First-principles data

orthorhombic TaNbCN [No. 25], 3/3 superlattice by PBE -> formation energy -0.71 eV/atom
SnGeO4 [P-421m], 2 + 2 superlattice by r2SCAN -> computed band gap 1.73 eV
monoclinic AlGaAsSb [No. 6], 2/2 superlattice by PET-OMat-S (machine-learned potential) -> formation energy -0.24 eV/atom
Al$_2$TeSe, two-dimensional structure, bilayer, parallel stacking, Se over Te by HSE06@PBE -> computed band gap 1.98 eV
monoclinic TaNbW$_2$C$_2$N$_2$ [No. 6], 2/2 superlattice by PBEsol -> formation energy -0.77 eV/atom
In2SbAs [P3m1], 1 + 1 superlattice by PBE+D3(BJ) -> volume 31.5 Å³/atom
hexagonal MoWB$_4$ [No. 187], 2/2 superlattice by r2SCAN -> density of states within about 0.4 eV of the Fermi level 0.246 states/eV per atom
Y2PtAuZn2 [P4mm], 1 + 1 superlattice by PBEsol -> volume 19.1 Å³/atom
BaSrMoWO6 [P4/mmm], 2 + 2 superlattice by PBE -> volume 13.2 Å³/atom
triclinic RuPtNi$_2$Si$_2$Ge$_2$ [No. 1], 2/2 superlattice by PBEsol -> density of states within about 0.4 eV of the Fermi level 0.282 states/eV per atom
orthorhombic CoRhNi$_2$Cu$_2$ [No. 25], 1/1 superlattice by PET-OMat-S (machine-learned potential) -> shear modulus (Hill average) 71.93 GPa, Young's modulus (Hill average) 190.6 GPa, Poisson's ratio (Hill average) 0.325, longitudinal speed of sound in a polycrystal 5.391 km/s, transverse speed of sound in a polycrystal 2.745 km/s, elastic Debye temperature 402.5 K
trigonal ScAlB$_2$N$_4$ [No. 156], 3/3 superlattice by PBEsol -> formation energy -0.92 eV/atom
monoclinic MnFeS$_2$O$_8$ [No. 12], 1/1 superlattice by PBE+U -> net magnetic moment 0.75 μB/atom
C, sheet by MS2 (remark: doubtful) -> work function 4.03 eV
rhombohedral ScInGaAlO$_6$ [No. 146], 2/2 superlattice by vdW-DF-cx -> mean electron effective mass 0.34 m_e
Ag5CuInSn [Pmm2], 1 + 1 superlattice by PBE -> formation energy 0.00 eV/atom
CdInAlS4, sheet, two layers, turned 180°, S over S by PBE+D3(BJ) (remark: doubtful) -> ionization energy 5.05 eV
tungsten disulfide, two-dimensional structure by PBE+D3(BJ) -> electron affinity 3.73 eV
trigonal Ga$_2$AlInN$_2$As$_2$ [No. 156], 1/1 superlattice by PET-OMat-S (machine-learned potential) -> shear modulus (Hill average) 30.34 GPa, Young's modulus (Hill average) 80.29 GPa, elastic constant C11 99.52 GPa, elastic constant C12 51.99 GPa, elastic constant C13 56.58 GPa, elastic constant C33 176.3 GPa
Li2VSe2 [Fmm2] by SCAN -> density of states within about 0.4 eV of the Fermi level 0.350 states/eV per atom, spin polarisation near the Fermi level 99.51 %, largest spin moment on one atom 2.578 μB
monoclinic In$_2$AlGaP$_4$ [No. 6], 1/1 superlattice by PBE -> mean distance from Ga to its 4 nearest neighbours 2.436 Å, mean distance from Al to its 4 nearest neighbours 2.425 Å
monoclinic Hf$_2$Zr$_2$CN$_3$ [No. 12], 2/2 superlattice by MS2 -> density of states within about 0.4 eV of the Fermi level 0.274 states/eV per atom
ZrTi2VGe4 [Pmmm] by PBEsol -> formation energy -0.45 eV/atom
Fe4NiPtB6 [Amm2, no. 38], (1+1) SL by PBE -> density 8.881 g/cm³, mean distance to the nearest neighbour 1.978 Å, lattice constant a 9.380 Å, lattice constant b 2.931 Å, lattice constant c 7.372 Å, mean distance from Ni to its 7 nearest neighbours 2.160 Å